Calculated properties

[r2SCAN] CuSc4C2Sb (P-6m2, #187): theoretical band gap = 0.00 eV
[HSE06] TiSnSe4 (P2/m): theoretical band gap = 0.00 eV
[HSE06] InSe3 (P1, #1): theoretical band gap = 1.72 eV
[r2SCAN] Pr3Li4Ge4 (Immm, #71) (remark: 4f levels left out): theoretical band gap = 0.00 eV
[HSE06] Pu2TlRb3O9 (P-3m1, #164): theoretical band gap = 1.77 eV
[r2SCAN+U] NiZn2SbO6 (P2_1/m, #11): theoretical band gap = 0.06 eV
[HSE06] orthorhombic MgCsH3: theoretical band gap = 3.94 eV
[r2SCAN+rVV10] La2GeBr2 (R-3m, #166): theoretical band gap = 0.60 eV